DFT results

[r²SCAN+rVV10] Fr2CaBr2Cl2 [I4/mmm]: NN Ca–Cl separation = 2.70 Å, NN Ca–Br separation = 2.88 Å, NN Fr–Br separation = 3.66 Å
[DFT (r2SCAN)] Mg₁₅Ga [P-6m2]: NN Mg–Ga separation = 3.08 Å, shortest Mg–Mg distance = 3.10 Å